With r2SCAN+U shifted to the HSE06 gap, we obtain for CoTi2O5 (No. 15) an index of refraction at 589 nm for light polarized perpendicular to the ab-plane of 2.37, a refractive index for 589 nm light polarised parallel to the b-axis of 2.38 and a refractive index along the a axis at 589 nm of 2.45. Calculations on Sr2BiSnO6 (No. 14) with HSE06 hybrid DFT yield a calculated E_gap of 0.00 eV. Calculations on CaCu2GaGe (No. 44) with r2SCAN meta-GGA yield a ħω_p of 5.50 eV, a root-mean-square Fermi velocity of 7.50 ×10⁵ m/s, a product of electrical resistivity ρ and carrier mean free path λ of 12.9 ×10⁻¹⁶ Ω m², a lowest plasma frequency ωp of 4.78 eV, a maximum plasma energy ħω_p of 6.22 eV and an electrical resistivity times electron mean free path (ρ·λ) for transport along the best axis of 11.4 ×10⁻¹⁶ Ω m². With r2SCAN meta-GGA, we obtain for LaCoAl2 (No. 63) a N(EF) of 0.43 per eV per atom.